* LiBeN (space group P21/c), Ge substituting for N, 1 out of 16: HISS calculated widest gap in the density of states around EF 1.681 eV, calculated energy separation between the highest filled and lowest empty states 1.681 eV, total spin magnetic moment of the cell 1 Bohr magnetons, largest on-site spin moment 0.192 Bohr magnetons
* NaLuRhSb (space group Imm2): r²SCAN cell volume per atom 18.9 Å³ per atom
* HfRhSi, film, in (100) orientation,, approximately 13 Å thick: HSE06 electron work function 2.91 eV
* Hg4Sn2SiGeAs8 (space group Amm2): HSE06 calculated band-gap energy 0.00 eV
* rock-salt MnN (space group Fm-3m), Ag substituting for Mn, 1 out of 16: MACE-MPA-0 (machine-learned potential) (remark: not the ground state) ΔE_sub 3.40 eV
* Hf4ZrSe10 (space group C2/m): r²SCAN (remark: doubtful: it includes the strain energy of another functional's geometry) formation energy per atom -1.56 eV per atom
* SnGe13 (space group Cm), neutral Ge vacancy (site 8 of 13), 42-atom cell: HSE06 calculated energy separation between the highest filled and lowest empty states 0.000 eV
* Cu2HgO4 (space group I41/amd), neutral vacancy on the Hg sublattice, calculated in a cell of 28 atoms: r2SCANh calculated energy separation between the highest filled and lowest empty states 0.558 eV, total spin magnetic moment of the cell 2 Bohr magnetons, largest on-site spin moment 0.425 Bohr magnetons
* InSn11Ge12Si8 (space group Cm): r²SCAN lattice parameter a 14.57 Å, unit-cell parameter b 8.345 Å, length of lattice vector c 14.74 Å
* TaRu5Al4 (space group P4/mmm), neutral Al-on-Ta antisite, supercell size: 40 atoms, reference: pure elements: MACE-MPA-0 (machine-learned potential) defect formation energy -0.60 eV
* SrZnSb2 (space group I4/mmm), (100) surface plane, d_slab = 8.7 Å: r²SCAN γ_surf 0.51 J m⁻²
* Ba2TaAs3 (space group Cmcm): GGA-PBEsol formation energy per atom -0.93 eV per atom
* ScIn3GaN5 (space group R3m): HSE06 calculated min. direct gap 1.431 eV
* MgPt5Pd2 (space group I4/mmm), (100) surface plane, d_slab = 9.7 Å: GGA-PBEsol γ_surf 2.15 J m⁻²
* VAlO3 (space group P21/m), (100) surface, 4.9 Å film: r²SCAN (remark: not the ground state) ionization energy 4.75 eV
* SrEu3Mg4Bi8 (space group Amm2): HSE06 largest on-site spin moment 7.020 Bohr magnetons, ΔH_mix relative to EuMgBi2 (I4/mmm) and SrMgBi2 (I4/mmm) -0.029 meV/atom
* La5Si2Sb (space group Fmmm), neutral Sb vacancy, 32-atom cell: r²SCAN (remark: doubtful: the cells may differ in a second way, such as a distortion that only some of them made, so their differences needn't come from the stated change) N(E) within ~0.4 eV of EF 1.132 states/eV per atom
* PtAu4 (space group I4/m): GGA-PBEsol N(E) within ~0.2 eV of EF 0.329 states/eV per atom
* FePdNi4 (space group C2/m), (110) surface, 9.6 Å film: r²SCAN magnetization M 1.09 Bohr magnetons per atom
* Au4Ag5In (space group C2/m), (100) surface, 21.7 Å film: HSE06 calculated band-gap energy 0.00 eV
* Pb2CN2Cl2 (space group C2/m): PET-OMAD-S (machine-learned potential) cell volume per atom 20.9 Å³ per atom
* Y2PoTe (space group P4/mmm): HSE06 incompressibility 62 GPa
* SrIrZn2 (space group R3m), Y substituting for Sr, 1 out of 8: r²SCAN ΔE_sub -0.45 eV
* Co4PdAl5 (space group P4/mmm): GGA-PBEsol formation energy per atom -0.66 eV per atom
* ScHf5N5 (space group P-1): HSE06 N(E) within ~0.4 eV of EF 0.263 states/eV per atom
* SrIrGaO6 (space group P312), Zn substituting for Ga, 1 out of 6: PET-OMAD-S (machine-learned potential) ΔE_sub 2.39 eV
* CoAg2Al2 (space group R3m), (11-20) surface plane, d_slab = 5.6 Å: HSE06 magnetization M 0.35 Bohr magnetons per atom
* MnAu2Al (space group P63/mmc), neutral Au-on-Al antisite, 32-atom cell: r²SCAN (remark: doubtful) total spin magnetic moment of the cell 34.96 Bohr magnetons
* Ba4PdCuZn2 (space group P-6m2), (11-20) surface plane, d_slab = 4.5 Å: GGA-PBEsol (remark: doubtful) N(E) within ~0.2 eV of EF 0.848 states/eV per atom
* K2NiF4-type Ca2SiO4 (space group I4/mmm), (100) surface plane, d_slab = 5.3 Å: HSE06 electron affinity 1.53 eV
* In4GaAlAs6 (space group C222), Sn substituting for In (site 1 of 2), 1 out of 8: MACE-MPA-0+D3(BJ) (machine-learned potential) ΔE_sub 0.59 eV
* Ti2V4W3 (space group P-3m1): MACE-MPA-0 (machine-learned potential) (remark: without LO-TO splitting) highest-frequency Γ mode without LO–TO splitting 260 cm^-1